Q: What does r2SCAN+D4 with independent particles and r2SCAN+D4's gap, where absorption reaches 1 per μm give for ZrZnN$_{2}$ in R$\bar{3}$m?
A: The photon energy at which absorption reaches 1 per μm is 1.86 eV.

Task: estimate the r2SCAN+rVV10 with independent particles and HSE06's gap, where absorption reaches 1 per μm result for vacancy-ordered double perovskite Cs2TeCl6 in Fm-3m (gap: HSE06, wavelength: 589, thickness: 500) (remark: by direct transitions alone, 0.23 eV above the indirect gap).
Answer: photon energy at which absorption reaches 1 per μm 3.52 eV

Q: What does r2SCAN+rVV10 with independent particles and HSE06's gap, where absorption reaches 1 per μm give for AsTeI in P3m1 (gap: HSE06, wavelength: 589, thickness: 500) (remark: by direct transitions alone, 0.12 eV above the indirect gap)?
A: The photon energy at which absorption reaches 1 per μm is 1.55 eV.

Q: What does r2SCAN+rVV10 with independent particles and HSE06's gap, where absorption reaches 1 per μm give for Ge$_{2}$SbTe$_{3}$Cl in R3m (remark: by direct transitions alone, 0.05 eV above the indirect gap)?
A: The photon energy at which absorption reaches 1 per μm is 1.04 eV.

Task: estimate the r2SCAN with independent particles and HSE06's gap, where absorption reaches 1 per μm result for SnK$_{2}$I$_{4}$ in C2/m (gap: HSE06, wavelength: 589, thickness: 500).
Answer: photon energy at which absorption reaches 1 per μm 2.68 eV

Task: estimate the an independent-particle absorption spectrum (r2SCAN, shifted to HSE06's gap) result for VRb$_{2}$OF$_{5}$ in I4mm (remark: by direct transitions alone, 0.63 eV above the indirect gap).
Answer: photon energy at which absorption reaches 1 per μm 5.57 eV

Task: estimate the r2SCAN with independent particles and HSE06's gap, where absorption reaches 1 per μm result for K2NiF4-type TiSr$_{2}$O$_{4}$ (remark: by direct transitions alone, 0.32 eV above the indirect gap).
Answer: photon energy at which absorption reaches 1 per μm 3.84 eV

Q: What does r2SCAN with independent particles and HSE06's gap, where absorption reaches 1 per μm give for TiNbSbO6 in P-1?
A: The photon energy at which absorption reaches 1 per μm is 3.47 eV.

Q: What does r2SCAN+rVV10 with independent particles and HSE06's gap, where absorption reaches 1 per μm give for BeCs$_{2}$GeSe$_{4}$ in Fddd (gap: HSE06, wavelength: 345, thickness: 500) (remark: by direct transitions alone, 0.32 eV above the indirect gap)?
A: The photon energy at which absorption reaches 1 per μm is 3.21 eV.

Q: What does an independent-particle absorption spectrum (r2SCAN, shifted to HSE06's gap) give for K3Cu3As2 in R-3m?
A: The photon energy at which absorption reaches 1 per μm is 2.06 eV, the electronic permittivity by independent particles is 6.97, the spread of the onset of absorption between polarisations is 0.71 eV and the theoretical height of the onset of absorption above the band gap is 0.01 eV.

Task: estimate the r2SCAN with independent particles and rev-vdW-DF2's gap, where absorption reaches 1 per μm result for PtSr$_{2}$Br$_{2}$ in R$\bar{3}$m.
Answer: photon energy at which absorption reaches 1 per μm 1.83 eV

Task: estimate the r2SCAN+rVV10 with independent particles and r2SCAN+rVV10's gap, where absorption reaches 1 per μm result for SbTeI in C2/m (remark: by direct transitions alone, 0.46 eV above the indirect gap).
Answer: photon energy at which absorption reaches 1 per μm 1.38 eV